Q: What does HSE06 give for rhombohedral Mg3Ti2O5 in #166?
A: The theoretical minimum direct energy gap is 2.28 eV.

Q: What does r2SCAN give for tetragonal ErHS in #129 (remark: 4f levels left out)?
A: The theoretical minimum direct energy gap is 0.51 eV.

Task: estimate the r2SCAN result for MgSc2O4 in Fd-3m.
Answer: theoretical minimum direct energy gap 4.45 eV

Q: What does HSE06 give for rhombohedral lithium nitrate in #167?
A: The theoretical minimum direct energy gap is 5.48 eV.

Task: estimate the HSE06 result for orthorhombic ZnBe2O3 in #36.
Answer: theoretical minimum direct energy gap 5.15 eV

Task: estimate the r2SCAN+rVV10 result for orthorhombic LiBa2LuSi2 in #26.
Answer: theoretical minimum direct energy gap 0.54 eV

Task: estimate the HSE06 result for orthorhombic La2TeS2 in #62.
Answer: theoretical minimum direct energy gap 0.84 eV

Task: estimate the r2SCAN result for trigonal NaSrErF6 in #143 (remark: 4f levels left out).
Answer: theoretical minimum direct energy gap 8.24 eV

Q: What does HSE06 give for rhombohedral BaHgO2 in #166?
A: The theoretical minimum direct energy gap is 4.01 eV.

Task: estimate the HSE06 result for cubic LiTl3Cl6 in #225.
Answer: theoretical minimum direct energy gap 2.95 eV

Task: estimate the HSE06 result for tetragonal K3ZnF5 in #123.
Answer: theoretical minimum direct energy gap 7.66 eV

Q: What does r2SCAN+rVV10 give for SrMo2O5(SeO3)2 in P-1?
A: The theoretical minimum direct energy gap is 2.82 eV.